| Formula | Symmetry | Theory | Bulk elastic modulus [GPa] |
|---|---|---|---|
| hexagonal SiSn | P6_3mc | GFN1-xTB (tight binding) | 64 |
| tetragonal Co2TiZrSb2 | P-4m2 | LDA | 161 |
| ZrNiSi2 | P4/mmm | MACE-MPA-0 (machine-learned potential) | 162 |
| monoclinic Ti6CP5 | P2/m | SevenNet-l3i5 (machine-learned potential) | 143 |
| trigonal CdPb2I6 | P3m1 | SevenNet-l3i5+D3(BJ) (machine-learned potential) | 14 |
| TaV2Si3C6 | P3m1 | PET-MAD-S 1.6 (machine-learned potential) | 210 |
| orthorhombic Al2LiNaSe4 | C222_1 | PBEsol | 27 |
| trigonal AlIn3N4 | P3m1 | SevenNet-l3i5+D3(BJ) (machine-learned potential) | 143 |